| crystal | symmetry | case | theory | remark | net unpaired spin inside the atomic Voronoi polyhedron [electrons] |
|---|---|---|---|---|---|
| HfO2 | Pca21 | Sc on Hf's site next to Zr on Hf's site, charge 0, spin 1/2, about C1 symmetry, nucleus: Hf with 7 O at 2.02 to 2.25 Å, 2.25 Å from the atom with the most spin | DD-PBE0 on HSE06 geometries | the electron may be partly the host's own | -0.011 |